Computed values

ordered In0.8Ga0.2As0.8Sb0.2(010) surface (Imm2, #44), 8.6 Å film
functional: r2SCAN
average nearest-neighbor distance ⟨dNN⟩: 2.598 angstrom
z_max − z_min of the slab's atomic positions: 7.717 angstrom
shortest interatomic distance d_min: 2.438 angstrom

Mn3Pd7 (C2/m), (100) surface, 20.3 Å film
functional: PBEsol
remark: not the ground state
average nearest-neighbor distance ⟨dNN⟩: 2.640 angstrom
z_max − z_min of the slab's atomic positions: 18.81 angstrom
shortest interatomic distance d_min: 2.580 angstrom

Pb3Sn2Se5(11-20) surface (R-3m, #166), 8.5 Å film
functional: r2SCAN
average nearest-neighbor distance ⟨dNN⟩: 2.797 angstrom
z_max − z_min of the slab's atomic positions: 6.742 angstrom
shortest interatomic distance d_min: 2.743 angstrom

TaW3(010) surface (Immm, #71), 6.7 Å film
functional: r2SCAN
average nearest-neighbor distance ⟨dNN⟩: 2.720 angstrom
z_max − z_min of the slab's atomic positions: 4.544 angstrom
shortest interatomic distance d_min: 2.690 angstrom